Within PBEsol, MgZn7Ge4 (space group P-43m) (remark: doubtful: the cell and its end members may not have kept one structure) is found to have an E_mix (ref. Mg2Ge and Zn2Ge, both Fm-3m) of 1.845 meV atom⁻¹. ordered Mg0.75Zn1.25Ge (space group No. 215) was studied in WC (remark: doubtful: the cell and its end members may not have kept one structure), where its E_mix (ref. Mg2Ge and Zn2Ge, both Fm-3m) equals -9.686 meV atom⁻¹. ordered Mg1.75Zn0.25Ge (space group No. 215) was studied in r2SCAN (remark: doubtful: the cell and its end members may not have kept one structure), where its E_mix (ref. Mg2Ge and Zn2Ge, both Fm-3m) equals 7.557 meV atom⁻¹.